First-principles data

1. ordered In0.25Ga0.75Sb in P-43m, cubic: r²SCAN+rVV10 (remark: without LO-TO splitting) highest-frequency Γ mode without LO–TO splitting 215 cm⁻¹
2. CuAu-ordered CuInS2 in P-4m2: r²SCAN highest lattice vibrational frequency 349 cm⁻¹, highest longitudinal-optic mode frequency at the Brillouin zone centre 329 cm⁻¹, ⟨ωph⟩ 190 cm⁻¹, Debye temperature from the first moment of the phonon density of states 364 K, maximum phonon gap 73 cm⁻¹, ZPVE 35.3 meV per atom; vs experiment: CuInS2 (chalcopyrite, I-42d): Debye temperature 273 K (low-temperature limit, T to 0 K)
3. In4BiAgS8 in R3m, rhombohedral, negative charge carriers (e⁻): r²SCAN with spin–orbit coupling (remark: The undoped crystal's own electrons and holes change the coefficient by 10 μV/K or more up to 10¹⁹ per cm³ at 600 K and up to 10¹⁹ at 900 K, and the second set's often at heavier doping and lower temperature too. Those values hang on the gap, and on giving electrons and holes the same relaxation time. r2SCAN usually makes a gap too narrow. HSE06 gives these bands a gap of 0.66 eV) S (600 K, doping 1e+18 cm⁻³) -203 μV/K, S (600 K, doping 1e+19 cm⁻³) -192 μV/K, S (600 K, doping 1e+20 cm⁻³) -62 μV/K
4. MgBa3Si2O8 in P-3, trigonal: r²SCAN Ba phonon band center 107 cm⁻¹, Mg phonon band center 292 cm⁻¹, Si phonon band center 586 cm⁻¹, O phonon band center 435 cm⁻¹